Relaxed structures from a DFT study of a neutral N atom on Si's site in clean Si(001)-2×1, strained by +1.5% in its plane

They can include metastable forms and reference structures, such as a clean host or a free molecule. Learned potentials proposed many of the starting structures, and made any amorphous part.

A slab (H32NSi223, net moment 1 μB), relaxed in r2SCAN+rVV10 with the first 64 atoms held:
256
Lattice="15.6054 0 0 0 15.6054 0 0 0 30" pbc="T T F"
H 1.144 1.951 6
H 2.758 1.951 6
H 5.045 1.951 6
H 6.659 1.951 6
H 8.946 1.951 6
H 10.56 1.951 6
H 12.848 1.951 6
H 14.462 1.951 6
H 1.144 5.852 6
H 2.758 5.852 6
H 5.045 5.852 6
H 6.659 5.852 6
H 8.946 5.852 6
H 10.56 5.852 6
H 12.848 5.852 6
H 14.462 5.852 6
H 1.144 9.753 6
H 2.758 9.753 6
H 5.045 9.753 6
H 6.659 9.753 6
H 8.946 9.753 6
H 10.56 9.753 6
H 12.848 9.753 6
H 14.462 9.753 6
H 1.144 13.655 6
H 2.758 13.655 6
H 5.045 13.655 6
H 6.659 13.655 6
H 8.946 13.655 6
H 10.56 13.655 6
H 12.848 13.655 6
H 14.462 13.655 6
Si 0 1.951 6.955
Si 3.901 1.951 6.955
Si 7.803 1.951 6.955
Si 11.704 1.951 6.955
Si 0 5.852 6.955
Si 3.901 5.852 6.955
Si 7.803 5.852 6.955
Si 11.704 5.852 6.955
Si 0 9.753 6.955
Si 3.901 9.753 6.955
Si 7.803 9.753 6.955
Si 11.704 9.753 6.955
Si 0 13.655 6.955
Si 3.901 13.655 6.955
Si 7.803 13.655 6.955
Si 11.704 13.655 6.955
Si 0 0 8.3
Si 3.901 0 8.3
Si 7.803 0 8.3
Si 11.704 0 8.3
Si 0 3.901 8.3
Si 3.901 3.901 8.3
Si 7.803 3.901 8.3
Si 11.704 3.901 8.3
Si 0 7.803 8.3
Si 3.901 7.803 8.3
Si 7.803 7.803 8.3
Si 11.704 7.803 8.3
Si 0 11.704 8.3
Si 3.901 11.704 8.3
Si 7.803 11.704 8.3
Si 11.704 11.704 8.3
Si 1.95 0 9.639
Si 5.852 0 9.646
Si 9.754 0 9.638
Si 13.655 0.001 9.645
Si 1.949 3.9 9.639
Si 5.852 3.901 9.646
Si 9.754 3.901 9.638
Si 13.655 3.902 9.645
Si 1.95 7.802 9.639
Si 5.852 7.802 9.646
Si 9.754 7.802 9.638
Si 13.655 7.802 9.646
Si 1.948 11.705 9.64
Si 5.852 11.705 9.647
Si 9.754 11.705 9.639
Si 13.656 11.705 9.647
Si 1.947 1.95 10.979
Si 5.851 1.95 10.992
Si 9.755 1.95 10.978
Si 13.655 1.951 10.991
Si 1.948 5.85 10.98
Si 5.852 5.851 10.993
Si 9.755 5.851 10.978
Si 13.656 5.851 10.993
Si 1.948 9.753 10.979
Si 5.852 9.753 10.992
Si 9.756 9.753 10.977
Si 13.657 9.753 10.992
Si 1.945 13.656 10.981
Si 5.851 13.656 10.993
Si 9.756 13.656 10.98
Si 13.659 13.658 10.993
Si 7.813 1.95 12.326
Si 0.005 1.951 12.332
Si 3.89 1.95 12.327
Si 11.698 1.951 12.328
Si 0.007 5.849 12.334
Si 3.891 5.849 12.327
Si 11.698 5.85 12.329
Si 7.813 5.851 12.327
Si 0.007 9.751 12.333
Si 3.891 9.753 12.326
Si 7.813 9.753 12.326
Si 11.699 9.753 12.327
Si 0.006 13.662 12.34
Si 3.888 13.656 12.326
Si 7.813 13.658 12.327
Si 11.702 13.657 12.328
Si 0.003 0.011 13.69
Si 3.878 0.001 13.67
Si 7.813 0.002 13.674
Si 11.694 0.002 13.672
Si 0.014 3.897 13.679
Si 3.891 3.898 13.672
Si 7.822 3.899 13.67
Si 11.699 3.899 13.674
Si 0.006 7.799 13.679
Si 3.882 7.801 13.667
Si 7.814 7.802 13.669
Si 11.692 7.801 13.67
Si 0.011 11.704 13.675
Si 3.887 11.705 13.668
Si 7.822 11.706 13.666
Si 11.703 11.705 13.669
Si 5.841 0.002 14.98
Si 9.757 0 15.04
Si 13.641 0.008 15.012
Si 1.955 3.898 15.047
Si 5.859 3.896 14.983
Si 9.762 3.897 15.041
Si 13.659 3.895 14.999
Si 1.948 7.799 15.045
Si 5.846 7.801 14.978
Si 9.754 7.801 15.037
Si 13.647 7.796 14.998
Si 1.95 11.706 15.041
Si 5.856 11.709 14.975
Si 9.766 11.709 15.032
Si 13.659 11.699 14.999
Si 1.947 0.015 15.054
Si 5.849 1.947 16.317
Si 5.856 5.849 16.307
Si 13.653 5.843 16.332
Si 13.654 9.744 16.334
Si 5.847 9.758 16.3
Si 5.848 13.658 16.308
Si 13.645 13.651 16.332
Si 9.764 1.946 16.398
Si 1.965 1.964 16.426
Si 13.646 1.96 16.357
Si 1.954 5.847 16.401
Si 9.76 5.849 16.391
Si 1.944 9.753 16.394
Si 9.764 9.759 16.381
Si 1.939 13.661 16.392
Si 9.759 13.655 16.394
Si 7.767 1.926 17.68
Si 3.967 1.982 17.738
Si 11.728 1.961 17.747
Si 15.573 1.951 17.724
Si 7.766 5.848 17.684
Si 11.74 5.837 17.714
Si 15.569 5.846 17.708
Si 3.953 5.85 17.696
Si 11.738 9.745 17.713
Si 15.566 9.739 17.717
Si 3.94 9.77 17.685
Si 7.767 9.769 17.66
Si 11.737 13.645 17.721
Si 15.557 13.649 17.707
Si 3.933 13.676 17.681
Si 7.763 13.659 17.684
Si 3.993 0.008 19.043
Si 7.731 3.875 19
Si 3.978 7.811 19.009
Si 7.782 7.824 18.991
Si 3.906 11.73 19.016
Si 7.703 11.709 19.013
Si 15.502 11.694 19.049
Si 7.777 15.594 19.045
Si 3.992 3.946 19.103
Si 11.709 3.919 19.109
Si 15.543 3.907 19.062
Si 11.789 7.785 19.05
Si 15.58 7.783 19.067
Si 11.718 11.687 19.068
Si 11.782 15.595 19.069
Si 15.574 15.595 19.057
Si 9.774 7.751 20.244
Si 1.993 0.004 20.262
Si 1.951 3.928 20.282
Si 9.656 3.866 20.311
Si 2.007 7.798 20.266
Si 1.902 11.717 20.253
Si 9.68 11.668 20.259
Si 9.779 15.56 20.289
Si 5.891 7.856 20.427
Si 5.893 0.015 20.504
Si 13.638 3.891 20.52
Si 13.679 7.778 20.521
Si 13.611 11.672 20.531
Si 5.793 11.757 20.454
Si 13.689 15.583 20.525
Si 5.937 3.952 20.557
Si 9.754 1.902 21.606
Si 1.984 1.959 21.567
Si 9.542 5.827 21.601
Si 2.062 5.868 21.618
Si 9.698 9.697 21.566
Si 1.933 9.762 21.555
Si 9.73 13.598 21.596
Si 1.948 13.661 21.58
Si 5.785 9.808 21.797
Si 13.685 1.938 21.904
Si 5.9 1.957 21.904
Si 13.633 5.83 21.91
Si 6.233 5.994 21.857
Si 13.622 9.711 21.928
Si 13.649 13.624 21.917
Si 5.85 13.669 21.896
N 7.966 6.301 22.484
Si 7.786 9.859 23.05
Si 11.609 1.806 23.093
Si 3.817 1.871 23.089
Si 0.165 2.06 23.108
Si 0.157 5.752 23.123
Si 11.472 5.841 23.067
Si 4.022 5.994 23.129
Si 11.507 9.569 23.116
Si 3.766 9.68 23.072
Si 0.121 9.833 23.113
Si 0.122 13.545 23.129
Si 7.901 13.49 23.138
Si 11.57 13.68 23.127
Si 3.783 13.777 23.114
Si 7.947 1.978 23.152
Si 8.588 7.706 23.356
Si 3.028 3.966 23.813
Si 1.049 7.79 23.84
Si 10.659 11.63 23.844
Si 2.901 11.726 23.833
Si 8.834 15.532 23.816
Si 1.019 15.602 23.838
Si 10.711 3.803 23.907
Si 10.705 7.671 24.396
Si 3.247 0.028 24.516
Si 0.79 3.913 24.505
Si 8.453 3.876 24.533
Si 3.293 7.828 24.501
Si 8.425 11.618 24.536
Si 0.678 11.688 24.526
Si 11.051 15.556 24.508

A slab (H32NSi223, net moment 1 μB), relaxed in r2SCAN+rVV10 with the first 64 atoms held:
256
Lattice="15.6054 0 0 0 15.6054 0 0 0 30" pbc="T T F"
H 1.144 1.951 6
H 2.758 1.951 6
H 5.045 1.951 6
H 6.659 1.951 6
H 8.946 1.951 6
H 10.56 1.951 6
H 12.848 1.951 6
H 14.462 1.951 6
H 1.144 5.852 6
H 2.758 5.852 6
H 5.045 5.852 6
H 6.659 5.852 6
H 8.946 5.852 6
H 10.56 5.852 6
H 12.848 5.852 6
H 14.462 5.852 6
H 1.144 9.753 6
H 2.758 9.753 6
H 5.045 9.753 6
H 6.659 9.753 6
H 8.946 9.753 6
H 10.56 9.753 6
H 12.848 9.753 6
H 14.462 9.753 6
H 1.144 13.655 6
H 2.758 13.655 6
H 5.045 13.655 6
H 6.659 13.655 6
H 8.946 13.655 6
H 10.56 13.655 6
H 12.848 13.655 6
H 14.462 13.655 6
Si 0 1.951 6.955
Si 3.901 1.951 6.955
Si 7.803 1.951 6.955
Si 11.704 1.951 6.955
Si 0 5.852 6.955
Si 3.901 5.852 6.955
Si 7.803 5.852 6.955
Si 11.704 5.852 6.955
Si 0 9.753 6.955
Si 3.901 9.753 6.955
Si 7.803 9.753 6.955
Si 11.704 9.753 6.955
Si 0 13.655 6.955
Si 3.901 13.655 6.955
Si 7.803 13.655 6.955
Si 11.704 13.655 6.955
Si 0 0 8.3
Si 3.901 0 8.3
Si 7.803 0 8.3
Si 11.704 0 8.3
Si 0 3.901 8.3
Si 3.901 3.901 8.3
Si 7.803 3.901 8.3
Si 11.704 3.901 8.3
Si 0 7.803 8.3
Si 3.901 7.803 8.3
Si 7.803 7.803 8.3
Si 11.704 7.803 8.3
Si 0 11.704 8.3
Si 3.901 11.704 8.3
Si 7.803 11.704 8.3
Si 11.704 11.704 8.3
Si 1.949 0 9.639
Si 5.852 0 9.646
Si 9.754 0 9.638
Si 13.656 0 9.646
Si 1.949 3.901 9.639
Si 5.852 3.901 9.646
Si 9.754 3.901 9.638
Si 13.655 3.902 9.646
Si 1.95 7.802 9.64
Si 5.852 7.802 9.646
Si 9.754 7.802 9.638
Si 13.655 7.802 9.646
Si 1.949 11.704 9.64
Si 5.852 11.704 9.646
Si 9.754 11.705 9.639
Si 13.656 11.705 9.646
Si 1.947 1.951 10.98
Si 5.851 1.95 10.992
Si 9.755 1.951 10.978
Si 13.656 1.951 10.991
Si 1.947 5.851 10.981
Si 5.852 5.851 10.992
Si 9.756 5.852 10.978
Si 13.656 5.851 10.993
Si 1.946 9.753 10.98
Si 5.851 9.754 10.992
Si 9.756 9.753 10.978
Si 13.656 9.753 10.991
Si 1.945 13.656 10.982
Si 5.852 13.655 10.992
Si 9.757 13.656 10.979
Si 13.659 13.656 10.994
Si 7.813 1.949 12.326
Si 0.004 1.951 12.333
Si 3.891 1.951 12.326
Si 11.699 1.951 12.328
Si 0.006 5.85 12.335
Si 3.891 5.85 12.327
Si 7.813 5.851 12.327
Si 11.699 5.851 12.329
Si 0.004 9.751 12.333
Si 3.89 9.754 12.326
Si 7.813 9.753 12.325
Si 11.699 9.754 12.327
Si 0.006 13.657 12.342
Si 3.89 13.657 12.325
Si 7.813 13.656 12.327
Si 11.702 13.656 12.328
Si 0.004 0.007 13.687
Si 3.881 0.001 13.669
Si 7.814 0.001 13.672
Si 11.697 0.002 13.671
Si 0.011 3.899 13.681
Si 3.89 3.9 13.671
Si 7.821 3.899 13.669
Si 11.7 3.901 13.673
Si 0.005 7.801 13.681
Si 3.884 7.802 13.667
Si 7.815 7.802 13.669
Si 11.695 7.803 13.67
Si 0.009 11.699 13.682
Si 3.884 11.706 13.666
Si 7.819 11.704 13.667
Si 11.702 11.705 13.67
Si 1.948 0.006 15.049
Si 5.844 0.002 14.98
Si 9.759 -0.001 15.036
Si 13.644 0.007 15.01
Si 1.954 3.898 15.046
Si 5.857 3.898 14.982
Si 9.762 3.898 15.038
Si 13.656 3.9 15.004
Si 1.949 7.802 15.043
Si 5.848 7.803 14.98
Si 9.756 7.803 15.036
Si 13.647 7.799 15.003
Si 1.951 11.7 15.046
Si 5.85 11.708 14.972
Si 9.764 11.708 15.032
Si 13.654 11.701 15.006
Si 5.85 1.949 16.316
Si 5.854 5.85 16.307
Si 13.655 5.849 16.34
Si 13.656 9.746 16.343
Si 5.843 9.76 16.301
Si 5.837 13.655 16.305
Si 13.645 13.656 16.337
Si 9.767 1.947 16.392
Si 1.96 1.956 16.413
Si 13.651 1.959 16.354
Si 1.953 5.85 16.394
Si 9.764 5.851 16.388
Si 1.958 9.747 16.404
Si 9.765 9.758 16.383
Si 1.93 13.655 16.393
Si 9.757 13.654 16.391
Si 7.773 1.931 17.677
Si 3.958 1.959 17.723
Si 11.731 1.955 17.741
Si 15.575 1.951 17.721
Si 3.949 5.849 17.692
Si 11.737 5.843 17.722
Si 7.772 5.851 17.677
Si 15.576 5.852 17.71
Si 3.954 9.747 17.709
Si 7.764 9.778 17.656
Si 11.736 9.751 17.721
Si 15.578 9.75 17.716
Si 3.921 13.651 17.679
Si 7.755 13.655 17.671
Si 11.733 13.655 17.721
Si 15.553 13.657 17.719
Si 7.743 3.885 18.999
Si 3.992 7.781 19.047
Si 7.763 7.828 18.979
Si 3.91 11.711 19.029
Si 7.705 11.714 19.014
Si 3.945 15.589 19.029
Si 7.747 15.59 19.024
Si 15.554 0.002 19.069
Si 3.962 3.928 19.064
Si 11.743 3.912 19.099
Si 15.568 3.907 19.055
Si 11.788 7.79 19.066
Si 15.604 7.797 19.057
Si 11.73 11.702 19.07
Si 15.527 11.702 19.057
Si 11.76 15.603 19.079
Si 9.739 7.877 20.235
Si 1.962 3.912 20.299
Si 9.686 3.873 20.303
Si 2.012 7.798 20.295
Si 1.918 11.71 20.284
Si 9.689 11.728 20.254
Si 1.961 15.602 20.284
Si 9.736 15.557 20.279
Si 13.661 0.007 20.543
Si 5.903 3.911 20.495
Si 13.67 3.9 20.512
Si 5.932 7.81 20.479
Si 13.708 7.805 20.504
Si 5.803 11.723 20.464
Si 13.628 11.695 20.525
Si 5.85 15.565 20.462
Si 9.778 5.903 21.5
Si 1.952 1.949 21.582
Si 9.717 1.889 21.599
Si 2.086 5.854 21.613
Si 1.954 9.758 21.582
Si 9.704 9.797 21.563
Si 9.703 13.634 21.609
Si 1.938 13.656 21.593
Si 5.782 1.918 21.801
Si 5.798 9.775 21.823
Si 13.665 1.973 21.929
Si 6.175 5.871 21.871
Si 13.756 5.856 21.87
Si 13.671 9.735 21.912
Si 5.819 13.64 21.889
Si 13.66 13.646 21.915
N 8.097 5.902 22.66
Si 7.789 1.999 23.03
Si 11.643 5.884 23.005
Si 7.824 9.772 23.041
Si 3.777 1.844 23.088
Si 11.551 1.998 23.115
Si 0.146 2.062 23.131
Si 0.222 5.759 23.118
Si 4.004 5.956 23.14
Si 11.55 9.637 23.067
Si 3.783 9.667 23.097
Si 0.146 9.834 23.13
Si 7.866 13.491 23.135
Si 0.122 13.557 23.134
Si 11.568 13.705 23.102
Si 3.765 13.755 23.111
Si 8.767 4.167 23.174
Si 8.731 7.598 23.29
Si 1.003 0.003 23.822
Si 3.019 3.93 23.794
Si 1.075 7.8 23.825
Si 2.914 11.706 23.82
Si 10.641 11.66 23.815
Si 8.737 15.582 23.817
Si 10.86 4.01 24.154
Si 10.96 0.036 24.341
Si 10.836 7.705 24.282
Si 3.233 0.005 24.523
Si 0.79 3.914 24.522
Si 3.315 7.81 24.517
Si 8.421 11.591 24.517
Si 0.692 11.696 24.529

A slab (H32NSi223, net moment 1 μB), relaxed in r2SCAN+rVV10 with the first 64 atoms held:
256
Lattice="15.6054 0 0 0 15.6054 0 0 0 30" pbc="T T F"
H 1.144 1.951 6
H 2.758 1.951 6
H 5.045 1.951 6
H 6.659 1.951 6
H 8.946 1.951 6
H 10.56 1.951 6
H 12.848 1.951 6
H 14.462 1.951 6
H 1.144 5.852 6
H 2.758 5.852 6
H 5.045 5.852 6
H 6.659 5.852 6
H 8.946 5.852 6
H 10.56 5.852 6
H 12.848 5.852 6
H 14.462 5.852 6
H 1.144 9.753 6
H 2.758 9.753 6
H 5.045 9.753 6
H 6.659 9.753 6
H 8.946 9.753 6
H 10.56 9.753 6
H 12.848 9.753 6
H 14.462 9.753 6
H 1.144 13.655 6
H 2.758 13.655 6
H 5.045 13.655 6
H 6.659 13.655 6
H 8.946 13.655 6
H 10.56 13.655 6
H 12.848 13.655 6
H 14.462 13.655 6
Si 0 1.951 6.955
Si 3.901 1.951 6.955
Si 7.803 1.951 6.955
Si 11.704 1.951 6.955
Si 0 5.852 6.955
Si 3.901 5.852 6.955
Si 7.803 5.852 6.955
Si 11.704 5.852 6.955
Si 0 9.753 6.955
Si 3.901 9.753 6.955
Si 7.803 9.753 6.955
Si 11.704 9.753 6.955
Si 0 13.655 6.955
Si 3.901 13.655 6.955
Si 7.803 13.655 6.955
Si 11.704 13.655 6.955
Si 0 0 8.3
Si 3.901 0 8.3
Si 7.803 0 8.3
Si 11.704 0 8.3
Si 0 3.901 8.3
Si 3.901 3.901 8.3
Si 7.803 3.901 8.3
Si 11.704 3.901 8.3
Si 0 7.803 8.3
Si 3.901 7.803 8.3
Si 7.803 7.803 8.3
Si 11.704 7.803 8.3
Si 0 11.704 8.3
Si 3.901 11.704 8.3
Si 7.803 11.704 8.3
Si 11.704 11.704 8.3
Si 1.951 -0.001 9.638
Si 5.852 -0.001 9.647
Si 9.754 -0.001 9.638
Si 1.95 3.901 9.638
Si 5.852 3.901 9.646
Si 9.753 3.901 9.638
Si 13.655 3.9 9.646
Si 1.951 7.803 9.638
Si 5.852 7.803 9.646
Si 9.754 7.803 9.638
Si 13.655 7.804 9.646
Si 1.95 11.705 9.638
Si 5.852 11.705 9.647
Si 9.753 11.705 9.638
Si 13.655 11.708 9.649
Si 13.655 15.602 9.649
Si 1.95 1.949 10.976
Si 5.852 1.949 10.993
Si 9.754 1.949 10.976
Si 13.655 1.948 10.991
Si 1.95 5.852 10.976
Si 5.852 5.852 10.992
Si 9.754 5.852 10.976
Si 13.655 5.852 10.992
Si 1.95 9.755 10.976
Si 5.852 9.755 10.993
Si 9.754 9.755 10.976
Si 13.655 9.756 10.991
Si 1.952 13.654 10.98
Si 5.852 13.655 10.997
Si 9.753 13.655 10.98
Si 13.655 13.655 11.006
Si 0.008 1.947 12.326
Si 3.891 1.949 12.327
Si 7.813 1.948 12.327
Si 11.696 1.948 12.326
Si 0.009 5.852 12.327
Si 3.891 5.852 12.326
Si 7.813 5.852 12.326
Si 11.695 5.852 12.327
Si 0.009 9.756 12.326
Si 3.891 9.756 12.327
Si 7.813 9.755 12.327
Si 11.696 9.757 12.326
Si 0.017 13.655 12.34
Si 3.891 13.654 12.334
Si 7.812 13.655 12.333
Si 11.687 13.654 12.34
Si 0.015 0.005 13.682
Si 3.883 0.002 13.675
Si 7.814 0.002 13.678
Si 11.682 0.005 13.68
Si 0.015 3.898 13.666
Si 3.89 3.9 13.668
Si 7.822 3.9 13.666
Si 11.697 3.898 13.667
Si 0.008 7.806 13.667
Si 3.882 7.804 13.666
Si 7.814 7.804 13.668
Si 11.69 7.806 13.666
Si 0.022 11.699 13.68
Si 3.89 11.702 13.678
Si 7.821 11.702 13.675
Si 11.689 11.699 13.682
Si 5.846 0.002 14.988
Si 1.951 3.898 15.037
Si 5.858 3.899 14.976
Si 9.761 3.897 15.037
Si 13.66 3.898 14.982
Si 1.943 7.807 15.037
Si 5.846 7.805 14.976
Si 9.753 7.806 15.037
Si 13.65 7.806 14.982
Si 5.858 11.703 14.988
Si 13.66 11.708 14.987
Si 13.649 15.601 14.987
Si 1.954 0.01 15.062
Si 9.744 0.008 15.06
Si 1.96 11.696 15.061
Si 9.75 11.694 15.061
Si 13.656 1.946 16.313
Si 5.852 1.956 16.317
Si 5.852 5.852 16.297
Si 13.655 5.852 16.306
Si 5.852 9.748 16.317
Si 13.654 9.758 16.312
Si 5.852 13.655 16.314
Si 13.655 13.654 16.326
Si 1.963 1.97 16.424
Si 9.745 1.967 16.42
Si 1.935 5.852 16.379
Si 9.769 5.852 16.379
Si 1.959 9.737 16.421
Si 9.741 9.734 16.423
Si 1.942 13.656 16.406
Si 9.762 13.654 16.405
Si 11.753 1.946 17.702
Si 15.559 1.944 17.702
Si 3.973 1.978 17.732
Si 7.735 1.966 17.725
Si 3.932 5.851 17.661
Si 7.772 5.853 17.661
Si 11.753 5.852 17.694
Si 15.557 5.852 17.694
Si 3.969 9.738 17.726
Si 7.731 9.726 17.731
Si 11.751 9.76 17.701
Si 15.556 9.758 17.703
Si 3.94 13.656 17.69
Si 7.764 13.654 17.69
Si 11.754 13.652 17.719
Si 15.555 13.657 17.719
Si 3.982 0.002 19.03
Si 11.759 3.899 19.033
Si 15.512 3.897 19.03
Si 11.798 7.807 19.029
Si 15.55 7.805 19.034
Si 3.927 11.708 19.036
Si 7.722 11.702 19.03
Si 7.777 15.602 19.036
Si 11.797 0.003 19.058
Si 15.566 0.005 19.065
Si 3.96 3.966 19.072
Si 7.707 3.957 19.053
Si 3.997 7.747 19.054
Si 7.744 7.739 19.071
Si 11.744 11.698 19.065
Si 15.513 11.701 19.059
Si 1.916 3.892 20.226
Si 9.731 3.881 20.211
Si 1.974 7.823 20.213
Si 9.789 7.812 20.224
Si 1.988 0.003 20.262
Si 1.916 11.717 20.264
Si 9.715 11.7 20.261
Si 9.789 15.593 20.262
Si 5.882 0.029 20.469
Si 13.684 0.015 20.549
Si 13.632 3.905 20.517
Si 13.677 7.799 20.517
Si 5.822 11.675 20.468
Si 13.625 11.689 20.549
Si 5.838 4.151 20.59
Si 5.867 7.553 20.589
Si 9.742 1.949 21.548
Si 9.686 5.843 21.468
Si 2.018 5.861 21.47
Si 1.962 9.755 21.549
Si 1.982 1.96 21.564
Si 9.722 9.743 21.564
Si 9.747 13.645 21.579
Si 1.958 13.664 21.581
N 5.855 5.852 21.683
Si 5.863 2.027 21.843
Si 5.841 9.678 21.843
Si 13.663 1.985 21.946
Si 13.654 5.852 21.903
Si 13.646 9.719 21.946
Si 5.852 13.655 21.879
Si 13.654 13.654 21.925
Si 7.623 5.771 22.743
Si 4.081 5.933 22.746
Si 3.842 1.806 23.065
Si 11.538 1.881 23.122
Si 0.183 2.094 23.128
Si 7.897 2.052 23.055
Si 0.207 5.771 23.052
Si 11.496 5.932 23.051
Si 11.52 9.61 23.128
Si 3.807 9.653 23.056
Si 0.166 9.821 23.121
Si 7.861 9.899 23.064
Si 0.134 13.571 23.122
Si 7.911 13.564 23.097
Si 3.795 13.746 23.1
Si 11.569 13.739 23.123
Si 3.133 3.935 23.619
Si 8.568 7.77 23.62
Si 1.034 0.02 23.827
Si 8.767 0.016 23.827
Si 10.542 3.932 23.756
Si 1.161 7.772 23.756
Si 2.94 11.689 23.829
Si 10.668 11.684 23.828
Si 3.472 7.694 24.349
Si 8.23 4.011 24.35
Si 10.989 0.008 24.499
Si 0.926 3.975 24.459
Si 10.776 7.729 24.457
Si 0.716 11.696 24.496
Si 8.433 11.709 24.515
Si 3.268 15.602 24.515
